{"formula": "MgCo6Ge6", "sg": "P6/mmm", "xc": "r²SCAN", "E_form [eV per atom]": -0.1}
{"formula": "gallium(II) telluride", "case": "atomically thin sheet", "xc": "HSE06@PBE", "IP [eV]": 5.7}
{"formula": "ScGaP2", "sg": "R-3m", "xc": "PET-MAD-S 1.6 (machine-learned potential)", "lowest Γ-point phonon frequency excluding acoustic modes (imaginary reported as negative) [cm^-1]": 118.0}
{"formula": "tetragonal chromium mononitride", "sg": "I4/mmm", "case": "-4.5% biaxial strain in (001), no Poisson relaxation", "xc": "DFT-LDA", "magnetization M [μB per atom]": 0.0}